With r2SCAN, of the electrons alone, at long wavelengths, we obtain for orthorhombic PbBr2 a birefringence of 0.105 and a refractive index of 2.358. In the lab, it shows a refractive index of 2.53 (white light).
Calculations on LuNaO2 in R-3m with HSE06, of the electrons alone, at long wavelengths yield a birefringence of 0.182 and a refractive index of 1.800.
With HSE06, of the electrons alone, at long wavelengths, we obtain for ferroelectric NbLiO3 a birefringence of 0.064 and a refractive index of 2.127. When it is measured, the size of the birefringence is 0.09 (single crystal, at 589 nm) and the refractive index is 2.15 (at 1300 nm).
Calculations on Pb3Te2Se in P-3m1 with r2SCAN, of the electrons alone, at long wavelengths yield a birefringence of 0.048 and a refractive index of 4.641.
With HSE06, of the electrons alone, at long wavelengths, we obtain for TiLi2O3 in Pmmn a birefringence of 0.317 and a refractive index of 2.050.
With r2SCAN, of the electrons alone, at long wavelengths, we obtain for CuLaPbS3 in Cmcm a birefringence of 0.295 and a refractive index of 2.900.
Calculations on Cs3BiBr6 in P42/m with r2SCAN, of the electrons alone yield a birefringence of 0.003 and a refractive index of 1.843.
Calculations on Na2AgAsCl6 in R3 with r2SCAN, of the electrons alone, at long wavelengths yield a birefringence of 0.043 and a refractive index of 2.013.
With r2SCAN, of the electrons alone, at long wavelengths, we obtain for ScCa2SbO6 in Fm-3m a birefringence of 0.000 and a refractive index of 1.960.
Calculations on Cu2BaS2 in P-3m1 with r2SCAN, of the electrons alone yield a birefringence of 0.196 and a refractive index of 2.885.
With r2SCAN, of the electrons alone, at long wavelengths, we obtain for KAuMoO4 in C2/c a birefringence of 0.246 and a refractive index of 1.863.
With r2SCAN, of the electrons alone, at long wavelengths, we obtain for ZnC2O4 in P21/c a birefringence of 0.218 and a refractive index of 1.752.